DFT results

1. bare W(110), reaction MoOCl4 → MoOCl3* + Cl* at a full inhibitor layer of acetic acid (bound by AcOH → C2H3O2* + ½ H2; 7.4 per nm²), less one molecule per cell,, 1.48 nm² cell: r2SCAN+rVV10 (remark: the inhibitors move aside, over an unknown barrier) reacting Mo-Cl distance at the transition state 2.95 Å, reacting Cl-W distance at the transition state 2.51 Å
2. L12 TiRh3, r2SCAN structure: r2SCAN with spin–orbit coupling + Boltzmann transport with a constant mean free path (remark: not checked against measurements) transverse orbital magnetoresistance Δρ/ρ (averaged over three axes, with field times mean free path at 100 T nm) 0.37 %, transverse orbital magnetoresistance Δρ/ρ (averaged over three axes, with field times mean free path at 1000 T nm) 18 %, longitudinal orbital magnetoresistance Δρ/ρ (averaged over three axes, with field times mean free path at 100 T nm) 0.11 %, longitudinal orbital magnetoresistance Δρ/ρ (averaged over three axes, with field times mean free path at 1000 T nm) 3.7 %
3. InAl7N8 (space group Cm), Ta on Al's site, an ordered alloy, on the 4b site with 4 N neighbours at a mean 1.90 Å: HSE06 hybrid DFT highest stable charge 2 e, lowest stable charge 0.00 e
4. amorphous InGaZnO4, O atom (bonded to 2 In and 1 Zn; 2.88 Å from the defect) at an O vacancy holding one H (charge +1; as H on metal; the missing O was bonded to 2 In and 2 Zn; nearest metals Zn at 1.9 Å, In at 2.0 Å, In at 2.4 Å, Zn at 2.5 Å and Zn at 3.8 Å): r2SCAN meta-GGA (remark: not checked against measurements; a learned potential made the glass; without the cell's charged background, about 0.2 eV higher per unit of positive charge; with the core hole its sign may differ) initial-state O 1s binding-energy shift (relative to its element's mean in the defect-free film) -0.44 eV, initial-state O 1s binding-energy shift (relative to the same atom without the defect) 0.07 eV
5. 4H-SiC, P-H pair (P_C–H_i), 4H polytype, charge +1, spin 1/2, on the hexagonal site of C, about Cs symmetry, nucleus: Si with 3 C at 1.85 to 1.86 Å and 1 P at 2.18 Å, 3.88 Å from the atom with the most spin: HSE06 hybrid DFT (remark: this charge is never the stable one) net spin on the atom (in its Voronoi cell) 0.100 electrons, net s spin on the atom (in its PAW sphere) 0.009 electrons, net p spin on the atom (in its PAW sphere) 0.050 electrons, net d spin on the atom (in its PAW sphere) 0.006 electrons
6. compacted amorphous SiO2, one Kr atom, at one cell's lowest site, centred 2.42 Å from the nearest atom of the undisturbed glass, closest contact Kr to O 2.82 Å: r2SCAN+rVV10 (remark: not checked against measurements; the glass is a bond-switching model) solution energy (from the free gas, negative if bound) 0.55 eV, zero-point correction to the solution energy 0.02 eV
7. adsorbate-free monoclinic HfO2(-111) surface, ordered monolayer of the carboxylic acid C13H23F3O2 (R-COOH → RCOO* + H*, R = 12,12,12-trifluorododecyl, H* on a surface anion), 2.29 molecules per nm², 1 per cell: r2SCAN+rVV10 on rev-vdW-DF2 geometries (remark: not checked against measurements) reaction energy per molecule (from the uncoated surface and the gas, negative if favourable) -3.77 eV
8. short-circuited Cu(111)/Hf0.5Zr0.5O2(001)/Cu(111) capacitor with a polar Pca2_1 film, 8 cation planes thick, ordered alloy, fcc Cu strained to fit the film, abrupt single-domain model, polarization counted from cubic fluorite: LDA on r2SCAN+rVV10 geometries (remark: the same calculation in r2SCAN+rVV10 missed its lab check; includes any change in the interface's bonding) change in the electron barrier on polarization switching (pointing away from the electrode minus toward it) -0.40 eV